crystal	symmetry	case	method	remark	work function φ [eV]
RuCo2Al(110) surface	Fm-3m, No. 225	8.2 Å film	TASK	doubtful	4.4